DFT results

Q: What does MACE-MPA-0 (machine-learned potential) give for Pb3Sn2SSe4 (I4/mmm)?
A: The minimum optical phonon frequency ω_min at the Γ point (imaginary modes negative) is -42.98 cm^-1.